Sc3Pd2In4 (#174) by r2SCAN => N(E) within ~0.4 eV of EF 0.388 states/eV per atom
Hf6TiC5N2 (#8), neutral missing C atom (VC) (site 1 of 5), 42-atom simulation cell, with respect to the elemental phases by PBEsol => E_f 1.08 eV
NiN2S2 (#12), neutral missing Ni atom (VNi), 35-atom simulation cell, with respect to the elemental phases by r2SCAN+rVV10 => E_f 3.02 eV
Cd3Hg3Se2Te4 (#1), As atom occupying a Te lattice site (AsTe) (4-fold site), on 1 of 8 sublattice sites by HSE06 => computed width of the largest electronic gap close to EF 0.760 eV, computed E_LUMO − E_HOMO 0.000 eV